First-principles data

w-indium mononitride, W_{In} defect, charge +3 by hybrid DFT (HSE06) (remark: from a small supercell, whose images affect the defect strongly) => shortest W–N interatomic distance 1.88 Å, W–N stretching force constant for the nearest N atom 21.3 eV/Å², distance from W to each of its 2nd to 4th closest N neighbours 1.90 Å, k_stretch(W–N) for the 2nd–4th closest N atoms to W 19.7 eV/Å²